Simulation summary

DFT-r2SCAN run on orthorhombic TaRhPt intermetallic [Pnma] finished: bulk modulus B = 268 GPa
DFT-r2SCAN run on Hf3Mn2 [I4/mmm] finished: bulk modulus B = 84 GPa
DFT-r2SCAN run on cubic ScNi4Al intermetallic [F-43m] finished: bulk modulus B = 173 GPa
DFT-r2SCAN run on Lu2IrIn8 [P4/mmm], no spin finished: bulk modulus B = 75 GPa